{"compound": "Ba2Zr3O8", "space_group": "C2/m", "method": "MACE-MPA-0 (machine-learned potential)", "Debye temperature derived from elastic moduli [K]": 345.5}
{"compound": "Al2S3", "system": "sheet", "method": "HISS", "valence band maximum below the vacuum level [eV]": 8.04}
{"compound": "LiCdInTe3", "space_group": "P1", "method": "HSE06", "a [Å]": 15.17, "lattice parameter b [Å]": 4.558, "lattice parameter c [Å]": 6.492, "volumetric mass density [g/cc]": 5.047, "average nearest-neighbour interatomic distance [Å]": 2.762, "mean Te–neighbor distance (4 nearest neighbors) [Å]": 2.803}
{"compound": "ScIn2Al2N5", "space_group": "Cm", "system": "neutral Sc-on-Al antisite (site 2 of 2), 30-atom cell", "method": "r2SCAN", "mean radial shift ⟨Δr⟩ of the defect's first neighbours (negative if inward) [Å]": 0.091, "largest host-atom relaxation distance [Å]": 0.127}